First-principles data

abstraction reaction CoH(PF3)4 + CH3 → Co(PF3)4 + CH4 in the gas phase / ωB97X-D3(BJ) / Hirshfeld atomic charge of cobalt in product 1 -0.24 e / interatomic distance R(C-H) of the newly created bond in the second product 1.10 angstrom / C-H Mayer BO (bond formed, product 2) 1.00 / charge on the carbon centre in the second product by Hirshfeld partitioning -0.17 e